Simulation summary

According to HSE06 on r2SCAN geometries, a Zn atom (bonded to 4 O; 3.68 Å from the defect) at an O vacancy (charge 0; the missing O was bonded to 1 In, 1 Ga and 1 Zn; nearest metals Ga at 1.6 Å, In at 2.4 Å, Zn at 2.5 Å, Zn at 2.8 Å and In at 3.0 Å) in a-InGaZnO4 model prepared by cooling at 270 K/ps (remark: such values missed their lab check; a learned potential made the glass; it may ionize in a larger cell) has a quadrupole coupling C_Q of ⁶⁷Zn of 19.3 MHz.
According to HSE06-D3(BJ)//r2SCAN+rVV10, the reaction O-[C4H12NSi]* + Hf(OtBu)4 → O-Hf(OtBu)3* + [C4H12NSi]OtBu (Hf(OtBu)4 = tetrakis(tert-butoxo)hafnium) at a full inhibitor layer of bis(dimethylamino)dimethylsilane (bound by SiMe2(NMe2)2 + H* → SiC4H12N* + C2H7N; 2.1 per nm²), less one molecule per cell, on amorphous SiO2 with 4.1 OH per nm² (1.45 nm² cell) (remark: not checked against measurements; crowded by its periodic images; from a constrained structure, not a true saddle; one patch of a glass that a learned potential made; the reference layer relaxed to a lower form; the slab has a lower form) has an activation barrier (from the adsorbed state) of 2.10 eV.